Computed values

Calculations on BaAg2SiTe4 [I222] with r2SCAN yield a bulk modulus B of 27 GPa. With r2SCAN, we obtain for ordered Zr$_{0.5}$Ti$_{0.5}$B [Amm2, No. 38] a bulk modulus B of 188 GPa. With r2SCAN, we obtain for AgF$_{6}$LiTi [P$\bar{3}$1c, No. 163] a bulk modulus B of 43 GPa. Calculations on Fe3Rh3Sn2 [Pmmm] with r2SCAN yield a bulk modulus B of 172 GPa. With r2SCAN, we obtain for CuK$_{2}$O$_{12}$P$_{4}$ [Cc, No. 9] a bulk modulus B of 40 GPa. Calculations on Ti8N5 [P-4m2] with r2SCAN yield a bulk modulus B of 220 GPa. With r2SCAN+rVV10, we obtain for ordered Hf$_{0.25}$Zr$_{0.75}$ [P6$_{3}$/mmc, No. 194] a bulk modulus B of 101 GPa. Calculations on Sc6Ni2In [Immm] with r2SCAN yield a bulk modulus B of 77 GPa. Calculations on In$_{8}$Sn$_{3}$Sr$_{3}$ [Cm, No. 8] with r2SCAN+rVV10 yield a bulk modulus B of 41 GPa. With r2SCAN, we obtain for PbTe$_{2}$ [I4/mcm, No. 140] a bulk modulus B of 40 GPa. Calculations on BrDyFe [R$\bar{3}$m, No. 166] with r2SCAN yield a bulk modulus B of 29 GPa. With r2SCAN+rVV10, we obtain for Ge$_{5}$La$_{2}$ [Cmmm, No. 65] a bulk modulus B of 70 GPa. With r2SCAN, we obtain for Mn$_{3}$Pd [P$\bar{4}$m2, No. 115] a bulk modulus B of 106 GPa. Calculations on Mo2As3 [C2/m] with r2SCAN yield a bulk modulus B of 124 GPa. With r2SCAN, we obtain for AlCu$_{6}$Li$_{3}$ [P2$_{1}$/m, No. 11] a bulk modulus B of 82 GPa. Calculations on Ti2NbPd [P4/mmm] with r2SCAN yield a bulk modulus B of 153 GPa. With r2SCAN, we obtain for Ge$_{6}$Ir$_{7}$Tb$_{4}$ [Im$\bar{3}$m, No. 229] a bulk modulus B of 172 GPa. Calculations on ClCrTe [Pmmn, No. 59] with r2SCAN+rVV10 yield a bulk modulus B of 32 GPa. With r2SCAN, we obtain for Mg$_{15}$NbO$_{48}$Si$_{16}$ [Cm, No. 8] a bulk modulus B of 223 GPa. With r2SCAN, we obtain for phi-AgIn$_{2}$ a bulk modulus B of 61 GPa. With PBEsol, we obtain for Ti2ZnN [P63/mmc] a bulk modulus B of 153 GPa. With r2SCAN+rVV10, we obtain for Rb₂LiTbCl₆ [Fm3̄m, cubic] a bulk modulus B of 27 GPa. With r2SCAN, we obtain for Aurivillius-phase Bi$_{2}$O$_{9}$SrTa$_{2}$ [Cmc2$_{1}$, No. 36] a bulk modulus B of 87 GPa. With r2SCAN, we obtain for MnNb$_{2}$ [I4/mmm, No. 139] a bulk modulus B of 209 GPa.